Calculated properties

Compound	Space group	System	Functional	Remark	Result
rhombohedral BFO	R3c	+1% biaxial strain parallel to (0001)	MACE-MPA-0 (machine-learned potential)	not the ground state	E_strain 2.342 meV per atom; mean in-plane stress σ_∥ (positive = tensile) 2.814 GPa
monoclinic Cd2MnTe4Zn	Cm	+3% [100] uniaxial strain, lateral dimensions fixed	SevenNet-0+D3(BJ) (machine-learned potential)	-	E_strain 5.266 meV per atom; uniaxial stress σ (positive in tension) 1.724 GPa
orthorhombic CoNiPdPt	Cmmm	uniaxial strain ∥ [001]: +1.5%	SevenNet-l3i5 (machine-learned potential)	-	E_strain 1.524 meV per atom; uniaxial stress σ (positive in tension) 2.316 GPa
CuPt-ordered Ga0.5Al0.5As	-	uniaxial strain ∥ [1-100]: -1.5%	PBE	-	E_strain 1.782 meV per atom; uniaxial stress σ (positive in tension) -1.571 GPa
cubic Ir2MgO4	Fd-3m	+3% biaxial (001) strain at constant perpendicular cell length	PBEsol	-	E_strain 22.56 meV per atom; mean in-plane stress σ_∥ (positive = tensile) 10.14 GPa
PdNi7	P2/m	-1.5% biaxial strain in the (001) plane	MEAM (force field)	-	E_strain 6.753 meV per atom; mean in-plane stress σ_∥ (positive = tensile) -6.529 GPa
Ag2CuSn	Pmm2	+1.6% biaxial strain in the (001) plane	PBEsol	doubtful	E_strain 2.882 meV per atom
Ag2Cu3	R-3m	+2.25% shear strain between [1-100] and [0001]	EAM (force field)	-	E_strain 0.698 meV per atom; shear stress 0.681 GPa
tetragonal Al2CoNi	P4/mmm	+2% biaxial strain parallel to (001)	PBEsol	doubtful	E_strain 1.802 meV per atom
orthorhombic Cd5Hg2SeTe6	Imm2	+3% biaxial strain parallel to (001)	PBE	-	E_strain 6.769 meV per atom; mean in-plane stress σ_∥ (positive = tensile) 1.015 GPa
WMoS2Se2	P3m1	-2% biaxial strain in the (0001) plane	r²SCAN+rVV10	-	E_strain 13.29 meV per atom; mean in-plane stress σ_∥ (positive = tensile) -5.684 GPa
trigonal ordered MoS0.5SeTe0.5	P3m1	+1.5% biaxial (0001) strain at constant perpendicular cell length	LDA	-	E_strain 6.471 meV per atom; mean in-plane stress σ_∥ (positive = tensile) 3.332 GPa
monoclinic Se4TaW	C2/m	+3% biaxial strain parallel to (100)	optB88-vdW	-	E_strain 23.68 meV per atom; mean in-plane stress σ_∥ (positive = tensile) 5.527 GPa
monoclinic ordered Sn0.5Ge0.5Sb2Se4	Cm	-3% biaxial strain parallel to (010)	r²SCAN	doubtful: the cells may differ in a second way, such as a distortion that only some of them made, so their differences needn't come from the stated change	E_strain 8.563 meV per atom; mean in-plane stress σ_∥ (positive = tensile) -1.173 GPa
Pb2SeSO6	Pm	-2% biaxial strain in the (010) plane	SevenNet-0 (machine-learned potential)	-	E_strain 3.297 meV per atom; mean in-plane stress σ_∥ (positive = tensile) -1.685 GPa
Ba3ZrTi2O9	Cmm2	+1.6% biaxial strain in the (100) plane, other dimensions held	PET-MAD-S 1.6 (machine-learned potential)	-	E_strain 6.402 meV per atom; mean in-plane stress σ_∥ (positive = tensile) 4.569 GPa
monoclinic zirconium(IV) molybdate	C2/c	+3% biaxial (010) strain at constant perpendicular cell length	PBE	doubtful	E_strain 17.54 meV per atom
orthorhombic ordered Hf0.75Zr0.25O2	Amm2	applied [010]–[100] shear of +1.12%	PBE	-	E_strain 0.740 meV per atom; shear stress 1.868 GPa
monoclinic O6Si2Sn	C2	-2.4% biaxial strain parallel to (001)	SevenNet-0+D3(BJ) (machine-learned potential)	-	E_strain 3.317 meV per atom; mean in-plane stress σ_∥ (positive = tensile) -1.646 GPa
hexagonal ordered W0.5Mo0.5O2	P-6m2	uniaxial strain ∥ [1-100]: -0.5%	PBE+D3(BJ)	-	E_strain 0.423 meV per atom; uniaxial stress σ (positive in tension) -2.249 GPa
zinc-blende ZnS	F-43m	+1.6% uniaxial strain along [111]	Stillinger-Weber (force field)	-	E_strain 0.987 meV per atom; uniaxial stress σ (positive in tension) 0.834 GPa
zinc-blende gallium(III) antimonide	F-43m	uniaxial strain ∥ [111]: +3%	LDA	-	E_strain 7.401 meV per atom; uniaxial stress σ (positive in tension) 2.837 GPa
Cr2Tl	I4/mmm	+3% biaxial strain in the (001) plane, other dimensions held	PET-MAD-S 1.6 (machine-learned potential)	-	E_strain 27.47 meV per atom; mean in-plane stress σ_∥ (positive = tensile) 9.202 GPa
MgGeN2	P3m1	+1.6% biaxial strain in the (0001) plane	PBEsol	-	E_strain 5.614 meV per atom; mean in-plane stress σ_∥ (positive = tensile) 4.691 GPa